Computed values

Calculations on B bound to the Al vacancy in titanium aluminide (space group P4/mmm) (B adjacent to 8 Ti and 4 Al) with PBEsol on rescaled r²SCAN geometries (remark: not checked against measurements; run without spin, though r2SCAN would give the crystal moments) yield a binding energy Eb between the vacancy and the B interstitial (zero-point vibrations omitted, positive if binding is favourable) of 1.32 eV and a trapping energy of interstitial boron at the vacancy (positive if trapping is favourable, including r2SCAN zero-point energy) of 1.41 eV.
Calculations on B bound to the Ti vacancy in titanium monosilicide (space group Pnma) (B with 3 Si and 6 Ti neighbors, host Si shifted off the regular lattice positions) with DFT-r2SCAN (remark: not checked against measurements) yield a binding energy Eb between the vacancy and the B interstitial (zero-point vibrations omitted, positive if binding is favourable) of 1.12 eV and a vacancy trapping energy of interstitial boron with zero-point correction (positive when trapping is favorable) of 1.14 eV.
With DFT-r2SCAN, we obtain for B at a vacancy trap site in tungsten (space group Im3̄m) (B adjacent to 5 W) (remark: not checked against measurements) a binding energy Eb between the vacancy and the B interstitial (zero-point vibrations omitted, positive if binding is favourable) of 2.89 eV and a vacancy trapping energy of interstitial boron with zero-point correction (positive when trapping is favorable) of 2.97 eV.
Calculations on B bound to the Ni vacancy in nickel monosilicide (space group Pnma) (B adjacent to 4 Si and 1 Ni) with RPBE on rescaled r²SCAN geometries (remark: not checked against measurements) yield a binding energy Eb between the vacancy and the B interstitial (zero-point vibrations omitted, positive if binding is favourable) of 1.08 eV and a trapping energy of interstitial boron at the vacancy (positive if trapping is favourable, including r2SCAN zero-point energy) of 1.07 eV.
With r²SCAN+rVV10 on rescaled r²SCAN geometries, we obtain for B trapped at a vacancy of Al in OsAl (space group Pm-3m) (B next to 8 Os and 6 Al) (remark: not checked against measurements; the lone vacancy reconstructs, with one Os atom moved from its own site to a site of Al) a binding energy Eb between the vacancy and the B interstitial (zero-point vibrations omitted, positive if binding is favourable) of 2.17 eV and a trapping energy of interstitial boron at the vacancy (positive if trapping is favourable, including r2SCAN zero-point energy) of 2.27 eV.
Calculations on B bound to the Ti vacancy in Al1 C1 Ti2 (space group P6₃/mmc) (B adjacent to 3 C) with r²SCAN+rVV10 on rescaled r²SCAN geometries (remark: not checked against measurements; the lone vacancy reconstructs, with one Al atom moved from its own site to a site of Ti) yield a binding energy Eb between the vacancy and the B interstitial (zero-point vibrations omitted, positive if binding is favourable) of 0.80 eV and a trapping energy of interstitial boron at the vacancy (positive if trapping is favourable, including r2SCAN zero-point energy) of 0.76 eV.
Calculations on B bound to the Si vacancy in ruthenium monosilicide (space group Pm3̄m) (B adjacent to 4 Ru and 1 Si) with r²SCAN+rVV10 on rescaled r²SCAN geometries (remark: not checked against measurements) yield a binding energy Eb between the vacancy and the B interstitial (zero-point vibrations omitted, positive if binding is favourable) of 1.54 eV and a trapping energy of interstitial boron at the vacancy (positive if trapping is favourable, including r2SCAN zero-point energy) of 1.58 eV.
With PBEsol on rescaled r²SCAN geometries, we obtain for B trapped at a vacancy of Ti in TiC (space group Fm-3m) (B next to 4 C, host C displaced off the lattice sites) (remark: not checked against measurements; the lone vacancy reconstructs, with host C displaced off the lattice sites) a binding energy Eb between the vacancy and the B interstitial (zero-point vibrations omitted, positive if binding is favourable) of 2.59 eV and a trapping energy of interstitial boron at the vacancy (positive if trapping is favourable, including r2SCAN zero-point energy) of 2.60 eV.
Calculations on B bound to the C vacancy in tantalum carbide (space group Fm3̄m) (B adjacent to 6 Ta) with PBEsol on rescaled r²SCAN geometries (remark: not checked against measurements) yield a binding energy Eb between the vacancy and the B interstitial (zero-point vibrations omitted, positive if binding is favourable) of 4.08 eV and a trapping energy of interstitial boron at the vacancy (positive if trapping is favourable, including r2SCAN zero-point energy) of 4.08 eV.
Calculations on B bound to the Al vacancy in nickel monoaluminide (space group Pm3̄m) (B adjacent to 8 Ni and 6 Al) with DFT-r2SCAN (remark: not checked against measurements; the lone vacancy reconstructs, with one Ni atom moved from its own site to a site of Al) yield a binding energy Eb between the vacancy and the B interstitial (zero-point vibrations omitted, positive if binding is favourable) of 2.91 eV and a vacancy trapping energy of interstitial boron with zero-point correction (positive when trapping is favorable) of 2.99 eV.
With DFT-r2SCAN, we obtain for B bound to the Ta vacancy in tantalum nitride (space group P6̄m2) (B adjacent to 2 N) (remark: not checked against measurements) a binding energy Eb between the vacancy and the B interstitial (zero-point vibrations omitted, positive if binding is favourable) of 4.09 eV and a vacancy trapping energy of interstitial boron with zero-point correction (positive when trapping is favorable) of 4.09 eV.
Calculations on B bound to the Al vacancy in ruthenium aluminide (space group Pm3̄m) (B adjacent to 8 Ru and 6 Al) with r²SCAN+rVV10 on rescaled r²SCAN geometries (remark: not checked against measurements; the lone vacancy reconstructs, with one Ru atom moved from its own site to a site of Al) yield a binding energy Eb between the vacancy and the B interstitial (zero-point vibrations omitted, positive if binding is favourable) of 2.67 eV and a trapping energy of interstitial boron at the vacancy (positive if trapping is favourable, including r2SCAN zero-point energy) of 2.77 eV.